{"formula": "Ga-Zn-O in the amorphous phase (Ga:Zn at. ratio 5:1)", "case": "Ga atom (bonded to 4 O; 3.96 Å from the defect) at interstitial H (charge -1; as H on metal; nearest metals Ga at 1.5 Å, Zn at 2.0 Å, Ga at 3.0 Å, Ga at 3.3 Å and Ga at 3.3 Å)", "xc": "DFT (r2SCAN)", "remark": "not checked against measurements; a learned potential made the glass; usually not the lowest form at this charge; includes a lasting rearrangement of the glass; without the cell's charged background, about 0.2 eV higher per unit of positive charge; with the core hole its sign may differ", "Ga 1s binding energy shift without final-state effects, relative to the Ga average in the defect-free film [eV]": 0.02, "defect-induced initial-state shift in the Ga 1s binding energy of the same atom [eV]": 0.15}